Relaxed structures from a DFT study of In on W's site at the ⟨100⟩ edge dislocation in W (Im-3m)

They can include metastable forms and reference structures, such as a clean host or a free molecule. Learned potentials proposed many of the starting structures, and made any amorphous part.

The defect in the dipole's cell (InW587), relaxed in PBEsol with the first 382 atoms held:
588
Lattice="33.445 0 0 0.0809 31.2054 2.2307 0 0 8.9226" pbc="T T T"
W 2.45 0.112 2.232
W 15.821 0.064 2.232
W 5.795 0.27 2.232
W 12.425 0.322 2.232
W 9.115 0.389 2.233
W 24.232 1.835 2.231
W 20.968 1.888 2.232
W 27.504 1.912 2.231
W 30.802 2.045 2.232
W 17.658 2.068 2.232
W 0.664 2.185 2.232
W 3.999 2.333 2.232
W 14.274 2.309 2.232
W 7.396 2.539 2.232
W 10.779 2.627 2.232
W 22.636 4.068 2.231
W 25.859 4.076 2.231
W 19.402 4.161 2.232
W 29.096 4.163 2.231
W 16.137 4.323 2.232
W 32.348 4.284 2.231
W 2.171 4.414 2.232
W 12.809 4.541 2.233
W 5.481 4.56 2.232
W 8.957 4.834 2.232
W 21.084 6.326 2.231
W 24.266 6.288 2.231
W 27.449 6.329 2.231
W 17.896 6.437 2.232
W 30.641 6.422 2.231
W 0.392 6.541 2.232
W 14.69 6.59 2.232
W 3.595 6.667 2.232
W 11.393 6.681 2.233
W 6.807 6.814 2.232
W 22.718 8.534 2.231
W 25.854 8.534 2.232
W 19.59 8.608 2.232
W 28.993 8.598 2.231
W 16.487 8.743 2.232
W 32.126 8.707 2.232
W 1.792 8.837 2.232
W 13.454 8.913 2.232
W 4.85 8.987 2.232
W 7.802 9.185 2.233
W 10.563 9.183 2.232
W 21.205 10.814 2.231
W 24.3 10.77 2.231
W 27.401 10.803 2.231
W 18.135 10.932 2.232
W 30.495 10.9 2.231
W 0.12 11.032 2.232
W 15.109 11.109 2.232
W 3.159 11.185 2.232
W 12.132 11.34 2.232
W 6.156 11.366 2.233
W 9.147 11.52 2.232
W 31.969 13.237 2.232
W 16.683 13.304 2.232
W 1.557 13.392 2.232
W 13.679 13.516 2.232
W 4.576 13.559 2.232
W 7.603 13.698 2.233
W 10.657 13.694 2.232
W 33.437 15.603 2.232
W 15.21 15.702 2.232
W 3.022 15.76 2.233
W 6.063 15.893 2.233
W 9.124 15.944 2.233
W 12.184 15.875 2.233
W 1.46 17.969 2.232
W 4.512 18.101 2.233
W 13.72 18.072 2.232
W 7.584 18.179 2.233
W 10.661 18.172 2.233
W 2.935 20.306 2.233
W 6.028 20.403 2.233
W 9.13 20.437 2.233
W 12.224 20.392 2.233
W 4.436 22.608 2.233
W 7.576 22.673 2.232
W 10.712 22.672 2.233
W 2.789 24.784 2.233
W 5.981 24.877 2.233
W 9.164 24.918 2.233
W 12.345 24.88 2.233
W 1.082 26.922 2.233
W 4.334 27.044 2.233
W 14.027 27.045 2.232
W 7.571 27.131 2.233
W 10.794 27.138 2.233
W 32.765 29.021 2.232
W 15.771 29.138 2.232
W 2.628 29.161 2.232
W 5.926 29.295 2.233
W 12.462 29.318 2.232
W 9.198 29.371 2.233
W 17.608 31.142 2.232
W 30.98 31.095 2.232
W 0.782 0.036 4.463
W 4.119 0.189 4.463
W 14.101 0.205 4.463
W 7.46 0.346 4.463
W 10.766 0.388 4.463
W 22.601 1.844 4.462
W 25.863 1.861 4.462
W 19.317 1.969 4.462
W 29.15 1.976 4.462
W 32.454 2.115 4.462
W 15.971 2.182 4.463
W 2.324 2.257 4.463
W 5.684 2.424 4.463
W 12.457 2.529 4.462
W 9.075 2.605 4.463
W 21.022 4.102 4.462
W 24.245 4.059 4.462
W 27.475 4.113 4.462
W 17.77 4.238 4.462
W 30.719 4.221 4.462
W 0.532 4.348 4.462
W 14.488 4.428 4.463
W 3.808 4.481 4.462
W 7.179 4.674 4.463
W 10.594 4.912 4.462
W 22.674 6.297 4.462
W 25.855 6.3 4.462
W 19.489 6.374 4.462
W 29.042 6.37 4.462
W 16.29 6.512 4.463
W 32.237 6.48 4.462
W 1.988 6.603 4.462
W 5.187 6.731 4.463
W 13.061 6.655 4.463
W 8.479 6.904 4.462
W 24.284 8.525 4.462
W 21.151 8.563 4.462
W 27.423 8.559 4.462
W 30.56 8.65 4.462
W 18.032 8.67 4.462
W 0.24 8.77 4.463
W 14.951 8.826 4.463
W 3.329 8.908 4.463
W 11.968 9.009 4.462
W 6.335 9.067 4.464
W 9.197 9.36 4.463
W 22.75 10.782 4.462
W 25.85 10.777 4.462
W 28.95 10.845 4.462
W 19.666 10.865 4.462
W 16.614 11.014 4.463
W 32.033 10.962 4.462
W 1.644 11.107 4.463
W 13.614 11.212 4.463
W 4.661 11.273 4.463
W 7.637 11.475 4.463
W 10.658 11.481 4.463
W 0.043 13.313 4.463
W 15.179 13.408 4.463
W 3.068 13.475 4.463
W 6.085 13.639 4.463
W 12.176 13.619 4.463
W 9.13 13.722 4.463
W 1.507 15.683 4.463
W 4.54 15.831 4.463
W 13.7 15.797 4.463
W 7.59 15.933 4.464
W 10.656 15.926 4.463
W 2.984 18.04 4.463
W 12.194 18.133 4.463
W 6.046 18.15 4.464
W 9.123 18.187 4.464
W 4.48 20.361 4.463
W 7.579 20.429 4.463
W 10.68 20.424 4.464
W 2.869 22.557 4.463
W 6.007 22.647 4.463
W 12.279 22.643 4.463
W 9.146 22.681 4.463
W 4.387 24.836 4.464
W 7.574 24.906 4.463
W 10.756 24.91 4.463
W 2.711 26.986 4.463
W 5.955 27.093 4.463
W 9.185 27.148 4.463
W 12.408 27.104 4.463
W 0.975 29.091 4.463
W 4.28 29.231 4.463
W 14.113 29.237 4.463
W 7.566 29.345 4.463
W 10.829 29.363 4.463
W 32.647 31.17 4.463
W 2.45 0.112 6.693
W 15.821 0.064 6.694
W 5.795 0.27 6.694
W 12.425 0.322 6.694
W 9.115 0.389 6.694
W 24.232 1.835 6.693
W 20.968 1.888 6.693
W 27.504 1.912 6.693
W 30.802 2.045 6.693
W 17.658 2.068 6.693
W 0.664 2.185 6.693
W 3.999 2.333 6.693
W 14.274 2.309 6.694
W 7.396 2.539 6.694
W 10.779 2.627 6.694
W 22.636 4.068 6.693
W 25.859 4.076 6.693
W 19.402 4.161 6.693
W 29.096 4.163 6.693
W 16.137 4.323 6.693
W 32.348 4.284 6.693
W 2.171 4.414 6.693
W 12.809 4.541 6.694
W 5.481 4.56 6.694
W 8.957 4.834 6.694
W 21.084 6.326 6.693
W 24.266 6.288 6.693
W 27.449 6.329 6.693
W 17.896 6.437 6.693
W 30.641 6.422 6.693
W 0.392 6.541 6.693
W 14.69 6.59 6.693
W 3.595 6.667 6.693
W 11.393 6.681 6.694
W 6.807 6.814 6.693
W 22.718 8.534 6.693
W 25.854 8.534 6.693
W 19.59 8.608 6.693
W 28.993 8.598 6.693
W 16.487 8.743 6.693
W 32.126 8.707 6.693
W 1.792 8.837 6.693
W 13.454 8.913 6.693
W 4.85 8.987 6.694
W 7.802 9.185 6.694
W 10.563 9.183 6.694
W 21.205 10.814 6.693
W 24.3 10.77 6.692
W 27.401 10.803 6.693
W 18.135 10.932 6.693
W 30.495 10.9 6.693
W 0.12 11.032 6.693
W 15.109 11.109 6.693
W 3.159 11.185 6.693
W 12.132 11.34 6.693
W 6.156 11.366 6.694
W 9.147 11.52 6.694
W 31.969 13.237 6.693
W 16.683 13.304 6.693
W 1.557 13.392 6.693
W 13.679 13.516 6.694
W 4.576 13.559 6.694
W 7.603 13.698 6.694
W 10.657 13.694 6.694
W 33.437 15.603 6.694
W 15.21 15.702 6.693
W 3.022 15.76 6.694
W 6.063 15.893 6.694
W 9.124 15.944 6.694
W 12.184 15.875 6.694
W 1.46 17.969 6.694
W 4.512 18.101 6.694
W 13.72 18.072 6.694
W 7.584 18.179 6.694
W 10.661 18.172 6.694
W 2.935 20.306 6.694
W 6.028 20.403 6.694
W 9.13 20.437 6.694
W 12.224 20.392 6.694
W 4.436 22.608 6.694
W 7.576 22.673 6.694
W 10.712 22.672 6.694
W 2.789 24.784 6.694
W 5.981 24.877 6.694
W 9.164 24.918 6.694
W 12.345 24.88 6.694
W 1.082 26.922 6.694
W 4.334 27.044 6.694
W 14.027 27.045 6.694
W 7.571 27.131 6.694
W 10.794 27.138 6.694
W 32.765 29.021 6.693
W 15.771 29.138 6.694
W 2.628 29.161 6.694
W 5.926 29.295 6.694
W 12.462 29.318 6.694
W 9.198 29.371 6.694
W 17.608 31.142 6.693
W 30.98 31.095 6.693
W 0.782 0.036 8.924
W 4.119 0.189 8.924
W 14.101 0.205 8.925
W 7.46 0.346 8.925
W 10.766 0.388 8.925
W 22.601 1.844 8.924
W 25.863 1.861 8.924
W 19.317 1.969 8.924
W 29.15 1.976 8.924
W 32.454 2.115 8.924
W 15.971 2.182 8.924
W 2.324 2.257 8.924
W 5.684 2.424 8.925
W 12.457 2.529 8.924
W 9.075 2.605 8.925
W 21.022 4.102 8.924
W 24.245 4.059 8.924
W 27.475 4.113 8.924
W 17.77 4.238 8.924
W 30.719 4.221 8.924
W 0.532 4.348 8.924
W 14.488 4.428 8.925
W 3.808 4.481 8.924
W 7.179 4.674 8.924
W 10.594 4.912 8.924
W 22.674 6.297 8.924
W 25.855 6.3 8.924
W 19.489 6.374 8.924
W 29.042 6.37 8.923
W 16.29 6.512 8.924
W 32.237 6.48 8.924
W 1.988 6.603 8.924
W 5.187 6.731 8.925
W 13.061 6.655 8.925
W 8.479 6.904 8.924
W 24.284 8.525 8.924
W 21.151 8.563 8.924
W 27.423 8.559 8.924
W 30.56 8.65 8.924
W 18.032 8.67 8.924
W 0.24 8.77 8.924
W 14.951 8.826 8.924
W 3.329 8.908 8.924
W 11.968 9.009 8.924
W 6.335 9.067 8.925
W 9.196 9.36 8.925
W 22.75 10.782 8.924
W 25.85 10.777 8.924
W 28.95 10.845 8.924
W 19.666 10.865 8.924
W 16.614 11.014 8.925
W 32.033 10.962 8.924
W 1.644 11.107 8.925
W 13.614 11.212 8.924
W 4.661 11.273 8.925
W 7.637 11.475 8.925
W 10.658 11.481 8.925
W 0.043 13.313 8.925
W 15.179 13.408 8.924
W 3.068 13.475 8.924
W 6.085 13.639 8.925
W 12.176 13.619 8.925
W 9.13 13.722 8.925
W 1.507 15.683 8.924
W 4.54 15.831 8.924
W 13.7 15.797 8.924
W 7.59 15.933 8.924
W 10.656 15.926 8.924
W 2.984 18.04 8.924
W 12.194 18.133 8.924
W 6.046 18.15 8.924
W 9.123 18.187 8.924
W 4.48 20.361 8.924
W 7.579 20.429 8.924
W 10.68 20.424 8.924
W 2.869 22.557 8.924
W 6.007 22.647 8.924
W 12.279 22.643 8.924
W 9.146 22.681 8.924
W 4.387 24.836 8.924
W 7.574 24.906 8.924
W 10.756 24.91 8.924
W 2.711 26.986 8.924
W 5.955 27.093 8.924
W 9.185 27.148 8.924
W 12.408 27.104 8.924
W 0.975 29.091 8.924
W 4.28 29.231 8.924
W 14.113 29.237 8.924
W 7.566 29.345 8.924
W 10.829 29.363 8.924
W 32.647 31.17 8.924
W 22.771 13.032 2.231
W 25.848 13.027 2.231
W 19.711 13.13 2.232
W 28.918 13.107 2.232
W 21.247 15.326 2.229
W 24.309 15.258 2.232
W 27.37 15.317 2.228
W 18.219 15.497 2.232
W 30.408 15.451 2.232
W 22.776 17.504 2.233
W 25.828 17.51 2.234
W 19.751 17.68 2.229
W 28.849 17.658 2.229
W 31.87 17.817 2.231
W 16.746 17.896 2.231
W 24.291 19.679 2.226
W 21.296 19.834 2.234
W 27.27 19.854 2.234
W 30.265 20.028 2.228
W 18.317 20.085 2.229
W 33.307 20.175 2.232
W 15.291 20.271 2.232
W 28.571 22.234 2.226
W 19.972 22.27 2.229
W 31.634 22.37 2.231
W 1.303 22.498 2.232
W 16.935 22.456 2.232
W 13.837 22.598 2.231
W 21.985 24.395 2.242
W 26.59 24.445 2.233
W 29.838 24.541 2.228
W 18.732 24.604 2.231
W 33.039 24.664 2.233
W 15.534 24.769 2.232
W 24.117 26.268 2.198
W 20.668 26.632 2.238
W 28 26.652 2.245
W 31.269 26.791 2.233
W 17.306 26.878 2.231
W 22.594 28.634 2.231
W 25.986 28.615 2.226
W 19.172 28.893 2.232
W 29.448 28.88 2.238
W 24.31 30.804 2.231
W 20.99 30.913 2.232
W 27.62 30.927 2.235
W 22.866 21.953 2.279
W 25.631 22.033 2.288
W 24.309 13.016 4.462
W 21.237 13.071 4.462
W 27.385 13.059 4.462
W 18.192 13.208 4.462
W 30.446 13.168 4.462
W 22.776 15.276 4.462
W 25.842 15.273 4.462
W 19.73 15.402 4.462
W 28.89 15.379 4.462
W 31.922 15.525 4.463
W 16.714 15.599 4.462
W 24.302 17.489 4.462
W 21.254 17.572 4.462
W 27.346 17.572 4.462
W 30.361 17.738 4.462
W 18.248 17.788 4.462
W 33.385 17.895 4.462
W 15.237 17.992 4.462
W 22.776 19.706 4.462
W 25.794 19.736 4.462
W 28.764 19.944 4.462
W 19.81 19.97 4.462
W 31.781 20.102 4.462
W 1.395 20.244 4.463
W 16.811 20.184 4.462
W 13.762 20.34 4.462
W 24.234 21.86 4.462
W 21.433 22.138 4.463
W 27.107 22.155 4.461
W 30.1 22.303 4.463
W 18.461 22.363 4.462
W 33.188 22.436 4.463
W 15.392 22.535 4.463
W 24.905 24.401 4.463
W 20.35 24.497 4.463
W 28.234 24.484 4.462
W 31.442 24.602 4.463
W 1.192 24.725 4.463
W 17.141 24.692 4.462
W 13.94 24.834 4.462
W 22.496 26.424 4.463
W 26.269 26.56 4.462
W 29.64 26.728 4.462
W 18.979 26.769 4.463
W 32.903 26.858 4.463
W 15.665 26.968 4.463
W 24.304 28.559 4.462
W 20.911 28.741 4.462
W 27.752 28.785 4.462
W 17.467 29.02 4.463
W 31.113 28.953 4.462
W 22.657 30.836 4.462
W 25.955 30.839 4.462
W 19.311 31.016 4.462
W 29.305 31.018 4.462
W 22.864 21.951 6.646
W 25.63 22.035 6.634
W 22.771 13.032 6.693
W 25.848 13.027 6.693
W 19.711 13.13 6.693
W 28.918 13.107 6.692
W 21.247 15.326 6.695
W 24.309 15.258 6.692
W 27.37 15.316 6.695
W 18.219 15.497 6.692
W 30.408 15.451 6.692
W 22.777 17.504 6.692
W 25.828 17.51 6.69
W 19.751 17.68 6.696
W 28.849 17.658 6.695
W 31.87 17.817 6.693
W 16.746 17.896 6.694
W 24.292 19.678 6.699
W 21.296 19.834 6.69
W 27.269 19.855 6.69
W 30.265 20.028 6.697
W 18.317 20.085 6.696
W 33.307 20.175 6.693
W 15.291 20.271 6.693
W 28.571 22.234 6.698
W 19.972 22.27 6.696
W 31.634 22.37 6.694
W 1.303 22.498 6.694
W 16.935 22.456 6.693
W 13.837 22.598 6.693
W 21.986 24.395 6.682
W 26.59 24.445 6.692
W 29.838 24.541 6.697
W 18.732 24.604 6.694
W 33.039 24.664 6.693
W 15.534 24.77 6.693
W 24.116 26.267 6.725
W 20.668 26.632 6.687
W 28 26.652 6.679
W 31.269 26.791 6.693
W 17.306 26.878 6.694
W 22.593 28.634 6.695
W 25.987 28.615 6.697
W 19.171 28.893 6.693
W 29.448 28.88 6.687
W 24.31 30.805 6.693
W 20.99 30.913 6.692
W 27.621 30.927 6.689
W 24.309 13.019 8.923
W 21.237 13.071 8.923
W 27.385 13.058 8.923
W 18.192 13.21 8.924
W 30.446 13.17 8.924
W 22.776 15.276 8.923
W 25.843 15.274 8.923
W 19.729 15.4 8.924
W 28.892 15.377 8.923
W 31.924 15.526 8.924
W 16.713 15.6 8.924
W 24.302 17.473 8.923
W 21.259 17.58 8.923
W 27.339 17.579 8.923
W 30.356 17.737 8.923
W 18.251 17.787 8.924
W 33.384 17.896 8.924
W 15.237 17.993 8.924
W 22.796 19.717 8.924
W 25.776 19.747 8.923
W 19.818 19.98 8.924
W 28.757 19.95 8.923
W 31.779 20.104 8.923
W 1.394 20.244 8.925
W 16.813 20.187 8.924
W 13.763 20.341 8.924
W 21.484 22.127 8.925
In 24.227 22.129 8.923
W 27.033 22.166 8.922
W 30.076 22.304 8.924
W 18.479 22.364 8.923
W 33.183 22.436 8.924
W 15.396 22.535 8.924
W 20.352 24.491 8.924
W 28.24 24.488 8.923
W 31.441 24.601 8.924
W 1.194 24.725 8.924
W 17.141 24.69 8.924
W 24.836 24.712 8.924
W 13.94 24.834 8.924
W 22.386 26.438 8.924
W 26.389 26.622 8.924
W 29.645 26.732 8.924
W 18.98 26.766 8.924
W 32.904 26.856 8.924
W 15.666 26.968 8.924
W 24.302 28.556 8.923
W 20.891 28.752 8.923
W 27.81 28.82 8.923
W 17.468 29.02 8.924
W 31.118 28.953 8.923
W 22.657 30.834 8.924
W 25.958 30.84 8.923
W 19.308 31.021 8.924
W 29.316 31.026 8.924
